Task: estimate the r2SCAN+D4+SOC result for a neutral Al vacancy defect (3-fold site) in barium aluminum silicide Ba5Al5Si (space group P-6m2) (44-atom cell, from the pure elements).
Answer: formation enthalpy 1.2 eV

Task: estimate the r²SCAN result for a neutral H interstitial in Sc3RhPd2Ga3 (space group P-62m) (27-atom cell, from the pure elements).
Answer: formation enthalpy 0.1 eV

Q: What does HSE06 give for a neutral Sn vacancy defect (site 2 of 2) in ordered Sn0.25Si0.25Ge0.5 (space group C222) (24-atom cell, from the pure elements) (remark: doubtful: it includes the strain energy of another functional's geometry)?
A: The formation enthalpy is 2.9 eV.

Task: estimate the r2SCAN+D3(BJ)-ATM result for a neutral B vacancy (site 2 of 2) in ScV3B8 (space group P6/mmm) (48-atom cell, from the pure elements).
Answer: formation enthalpy 1.2 eV

Task: estimate the r²SCAN result for a neutral Rh vacancy (next to 4 Mo and 8 Rh) in MoRh2 (space group Cmcm) (36-atom cell, Rh-rich).
Answer: formation enthalpy 2.4 eV

Task: estimate the MACE-MPA-0 (machine-learned potential) result for a neutral Al interstitial in Cd2SnO4 (space group Pbam) (28-atom cell, from the pure elements).
Answer: formation enthalpy 0.2 eV

Task: estimate the PBEsol result for neutral antisite Sn on the Sc sublattice (site 1 of 2) in scandium tin bismuth nitride Sc4SnBiN2 (space group P-6m2) (32-atom cell, from the pure elements).
Answer: formation enthalpy 4.1 eV

Q: What does MACE-MPA-0 (machine-learned potential) give for a neutral Y-on-Zn antisite in YRuZn4 (space group F-43m) (24-atom cell, from the pure elements)?
A: The formation enthalpy is 2.4 eV.

Q: What does PBEsol give for neutral antisite C on the Si sublattice (site 2 of 3) in C6 Hf2 Si3 W1 (space group P3m1) (36-atom cell, from the pure elements)?
A: The formation enthalpy is 4.6 eV.

Task: estimate the r²SCAN result for a neutral H interstitial defect in yttrium oxytelluride (space group I4/mmm) (25-atom cell, from the pure elements).
Answer: formation enthalpy 1.4 eV

Q: What does PBEsol give for a neutral Sr vacancy defect in strontium zirconium titanium oxide Sr2ZrTiO6 (space group C2/m) (30-atom cell, from the pure elements)?
A: The formation enthalpy is 8.9 eV.

Q: What does AM05 give for a neutral Ga vacancy defect in intermetallic MnRh3Ga2 (space group P-3m1) (36-atom cell, from the pure elements) (remark: doubtful: it includes the strain energy of another functional's geometry)?
A: The formation enthalpy is 3.5 eV.

Task: estimate the LDA result for a neutral Si vacancy defect (site 1 of 8) in zirconium titanium nickel silicide Zr3Ti4NiSi8 (space group Pm) (32-atom cell, from the pure elements) (remark: doubtful: it includes the strain energy of another functional's geometry).
Answer: formation enthalpy 3.3 eV

Q: What does r2SCAN+D3(BJ)-ATM+SOC give for a neutral Cd-on-Te antisite (site 4 of 4) in CdZn3Te4 (space group R3m) (32-atom cell, from the pure elements) (remark: doubtful: it includes the strain energy of another functional's geometry)?
A: The formation enthalpy is 3.4 eV.

Q: What does PET-OMat-S (machine-learned potential) give for neutral antisite Ni on the Co sublattice (site 2 of 2) in intermetallic WCo2Ni (space group I-4m2) (36-atom cell, from the pure elements)?
A: The formation enthalpy is -0.2 eV.

Q: What does vdW-DF give for a neutral Pb vacancy defect (site 1 of 3) in lead titanium tin oxide Pb3TiSn2O9 (space group P3m1) (30-atom cell, from the pure elements) (remark: doubtful: it includes the strain energy of another functional's geometry)?
A: The formation enthalpy is 4.8 eV.

Q: What does PET-MAD-S 1.6 (machine-learned potential) give for a neutral Zn vacancy defect (8-fold site) in intermetallic MgY3Zn4 (space group R-3m) (32-atom cell, from the pure elements)?
A: The formation enthalpy is 1.1 eV.

Q: What does MS-B86bl give for neutral antisite Fe on the Nb sublattice in iron niobium fluoride FeNbF6 (space group Fm-3m) (32-atom cell, from the pure elements) (remark: doubtful: it includes the strain energy of another functional's geometry)?
A: The formation enthalpy is 1.7 eV.

Q: What does MACE-MPA-0 (machine-learned potential) give for a neutral Zn vacancy defect (site 2 of 2) in magnesium cadmium zinc oxide MgCdZn4O6 (space group P3) (36-atom cell, from the pure elements)?
A: The formation enthalpy is 4.5 eV.

Task: estimate the SevenNet-l3i5 (machine-learned potential) result for a neutral C interstitial defect in tantalum sulfide Ta3S2 (space group I4/mmm) (25-atom cell, from the pure elements) (remark: doubtful: it includes the strain energy of another functional's geometry).
Answer: formation enthalpy 2.5 eV

Q: What does r2SCAN+rVV10 give for a neutral Pt vacancy defect (next to 7 Ni and 5 Pt) in intermetallic Pt7Ni5 (space group P2/m) (24-atom cell, Pt-rich) (remark: doubtful: it includes the strain energy of another functional's geometry)?
A: The formation enthalpy is 1.7 eV.

Q: What does SCAN+rVV10 give for a neutral S vacancy (site 2 of 3) in WMo3S3Te5 (space group Pm) (24-atom cell, from the pure elements) (remark: doubtful: it includes the strain energy of another functional's geometry)?
A: The formation enthalpy is 3.5 eV.

Q: What does PBEsol give for a neutral Co vacancy defect (7-fold site) in niobium cobalt antimonide Nb4Co5Sb5 (space group I-4) (28-atom cell, from the pure elements)?
A: The formation enthalpy is 2.2 eV.

Q: What does LDA give for a neutral Sn vacancy defect in intermetallic Ti6PdSn (space group Pm-3) (32-atom cell, from the pure elements) (remark: doubtful: it includes the strain energy of another functional's geometry)?
A: The formation enthalpy is 4.5 eV.

Task: estimate the PBEsol result for a neutral Cu interstitial defect in cubic barium stannate (space group Pm-3m) (40-atom cell, from the pure elements).
Answer: formation enthalpy 4.1 eV

Task: estimate the BEEF-vdW result for a neutral Nb vacancy in Zr2NbAu (space group P4/mmm) (32-atom cell, from the pure elements) (remark: doubtful: it includes the strain energy of another functional's geometry).
Answer: formation enthalpy 1.6 eV

Task: estimate the PBEsol result for a neutral O vacancy (next to 1 Mn and 1 W) in Ba3Mn2WO9 (space group P-3m1) (30-atom cell, from the pure elements).
Answer: formation enthalpy 5.0 eV

Q: What does r²SCAN give for neutral interstitial O in calcium sulfate (space group I41/a) (24-atom cell, from the pure elements)?
A: The formation enthalpy is 2.5 eV.

Q: What does PET-OMat-S (machine-learned potential) give for a neutral Si-on-Ge antisite (site 2 of 8) in SnGe4Si (space group Pm) (24-atom cell, from the pure elements)?
A: The formation enthalpy is 0.1 eV.

Q: What does PET-OMat-S (machine-learned potential) give for neutral antisite As on the In sublattice (site 3 of 4) in Al2 As3 In4 P3 (space group Pmm2) (24-atom cell, from the pure elements)?
A: The formation enthalpy is 1.5 eV.

Q: What does LDA give for neutral antisite vanadium on the Se sublattice in S2 Se2 V5 (space group C2/m) (27-atom cell, from the pure elements) (remark: doubtful: it includes the strain energy of another functional's geometry)?
A: The formation enthalpy is 3.7 eV.

Q: What does PET-OMat-S (machine-learned potential) give for a neutral Zn vacancy defect in intermetallic FeRhPdZn (space group F-43m) (32-atom cell, from the pure elements)?
A: The formation enthalpy is 1.9 eV.